Be2ZrYSi2 (P-3m1, no. 164) was studied in r2SCAN, where its density equals 4.42 g/cm³, its energy above competing phases equals 10 meV/atom, its cohesive energy equals 5.19 eV/atom and its states at Fermi level equals 0.30 per eV per atom.